Compound & Space group & Case & Method & Remark & IP [eV] \\
\hline
AsBi2S2 (010) & C2/m & slab thickness = 4.0 Å & DFT (r2SCAN) & - & 5.2 \\
In3AsS3 & Cm & (010) surface, 6.1 Å film & HSE03 & - & 6.0 \\
Bi2Se2Te & R3m & two-dimensional structure, thickness of 2 layers & HLE17 & doubtful & 6.2 \\
CaO6Sr5 (010) & C2/m & slab thickness = 16.1 Å & hybrid DFT (HSE06) & - & 3.8 \\
AsGa3NP (100) & Imm2 & slab thickness = 7.4 Å & DFT-PBEsol & - & 4.8 \\
NdBr3 & Cmcm & sheet, 1 layer & mTASK & - & 7.3 \\
Ba4Bi2S & C2/m & (001) surface, 8.4 Å film & WC & - & 2.4 \\
O4SiTi (001) & P-421m & slab thickness = 11.4 Å & DFT (LDA) & - & 5.5 \\